Sc3FeSn (Pm-3m) was studied in BLYP, where its formation energy equals -0.2 eV/atom.
Within DFT-PBEsol, CsRbAg<sub>6</sub>Se<sub>4</sub> (Cm) is found to have a formation energy of -0.4 eV/atom.
Within DFT-HSE06, Ag<sub>2</sub>SnS<sub>2</sub>Te (Imm2) is found to have a calculated smallest direct gap of 0.997 eV.
W2CoAg (Pmm2) (at 8 GPa) was studied in DFT-r2SCAN, where its lattice constant a equals 2.675 Å, its lattice constant b equals 4.372 Å, its lattice constant c equals 4.840 Å, its density equals 15.68 g/cm³, its mean distance to the nearest neighbour equals 2.661 Å and its shortest distance from Ag to its first shell of neighbours equals 2.652 Å.
Within HSE06+D3, Cl<sub>3</sub>F (Cmc2<sub>1</sub>) is found to have a lattice constant a of 7.131 Å, a lattice constant b of 8.464 Å, a lattice constant c of 7.589 Å, a density of 1.817 g/cm³ and a mean distance to the nearest neighbour of 1.808 Å.
Within DFT-HSE06, Ca<sub>2</sub>YS<sub>3</sub> (P-3m1) is found to have a lowest optical phonon at the zone centre (negative if imaginary) of 119.8 cm⁻¹.
C10Br22 (P-1) was studied in r²SCAN+D3(BJ) (remark: doubtful: the cells may differ in a second way, such as a distortion that only some of them made, so their differences needn't come from the stated change), where its shear modulus (Hill average) equals 5.16 GPa and its Young's modulus (Hill average) equals 13.38 GPa.
Y<sub>5</sub>Cu<sub>4</sub>Ga (P4/mmm) was studied in DFT-PBEsol, where its density of states within about 0.2 eV of the Fermi level equals 0.612 states/eV per atom.
SrPdSe (I4<sub>1</sub>md) was studied in PET-OMat-S (machine-learned potential), where its formation energy equals -1.2 eV/atom.
Within DFT (LDA), AlCu<sub>5</sub> (P2/m) (remark: doubtful: it includes the strain energy of another functional's geometry) is found to have a formation energy of -0.1 eV/atom.
Within DFT-HSE06, Zr4N3 (Cmmm) (remark: doubtful: it includes the strain energy of another functional's geometry) is found to have a formation energy of -1.7 eV/atom.
Within DFT-PBEsol, Ag8InSn2 (C2/m) (remark: without LO-TO splitting) is found to have a highest zone-center phonon frequency of 145 cm-1.
Ir2ZnAl (Fm-3m) was studied in DFT-HSE06, where its calculated band gap equals 0.0 eV.
Within DFT-HSE06, Ru<sub>4</sub>CoIr<sub>7</sub> (C2) is found to have a volume of 13 Å³/atom.
Within OFR2, Ni<sub>3</sub>In<sub>2</sub>Bi (P-6m2) is found to have a density of states within about 0.4 eV of the Fermi level of 0.514 states/eV per atom.
VFe3 (I4/mmm) (on the lattice of VPt3) was studied in DFT-r2SCAN (remark: doubtful), where its net magnetic moment equals 1.5 μB/atom.
Within DFT-r2SCAN, Ti5Pd2 (I4/mmm) is found to have a density of 6.551 g/cm³, a mean distance to the nearest neighbour of 2.693 Å, a lattice constant a of 3.341 Å, a lattice constant c of 20.53 Å and a mean distance from the Ti site to its first shell of neighbours of 2.944 Å.
Experimentally, TaIr3 (Pm-3m) has a density of 20.6 g/cm³ (approximate). TaIr<sub>3</sub> (Pmmn) was studied in DFT-PBEsol, where its density equals 21.39 g/cm³, its mean distance to the nearest neighbour equals 2.713 Å, its lattice constant a equals 4.417 Å, its lattice constant b equals 5.528 Å, its lattice constant c equals 4.816 Å and its mean distance from the Ir site to its 12 nearest neighbours equals 2.749 Å.
Within DFT-r2SCAN, LaCrH<sub>6</sub> (R-3m) is found to have a volume of 10 Å³/atom.
PSF<sub>3</sub> (Pmn2<sub>1</sub>) (pressure: 4 GPa) was studied in vdW-DF-cx, where its mean electron effective mass equals 1.30 m_e.
Within r²SCAN+rVV10+SOC, CaIr<sub>2</sub>In<sub>7</sub> (I4/mmm) is found to have a calculated band gap of 0.0 eV.
Nb<sub>2</sub>TaMo (Fm-3m) was studied in DFT-PBEsol, where its density equals 11.39 g/cm³, its mean distance to the nearest neighbour equals 2.798 Å, its lattice constant a equals 6.462 Å and its mean distance from the Ta site to its 8 nearest neighbours equals 2.798 Å.
Y<sub>3</sub>FeInS<sub>7</sub> (P6<sub>3</sub>) was studied in PET-OMat-S (machine-learned potential) (remark: without LO-TO splitting), where its highest zone-center phonon frequency equals 367 cm-1.
Pt2PdMn3 (P3m1) (spins alternating (11-20) planes) was studied in DFT-r2SCAN, where its net magnetic moment equals 0.0 μB/atom.